Calculated properties

crystal & space group & system & functional & result \\
\hline
Ag₂InSbSe₄ & I4̄m2 & -0.5% biaxial strain in the (001) plane & DFT (PBEsol) & density of states within about 0.2 eV of the Fermi level 0.267 states/eV per atom; energy relative to the unstrained cell 0.586 meV/atom; mean in-plane stress, positive in tension -0.804 GPa \\
TaCu₆Al₅ & Cmmm & - & DFT (PBEsol) & density of states within about 0.4 eV of the Fermi level 0.390 states/eV per atom \\
AgAlGeS₄ & I4̄ & - & PET-OMAD-S+D3(BJ) (machine-learned potential) & shear modulus (Hill average) 20.44 GPa; Young's modulus (Hill average) 53.19 GPa; elastic constant C11 62.13 GPa; elastic constant C12 27.40 GPa; elastic constant C13 40.16 GPa; elastic constant C33 66.43 GPa \\
Ti6PtIn & Pm-3 & - & rev-vdW-DF2 & formation energy -0.4 eV per atom \\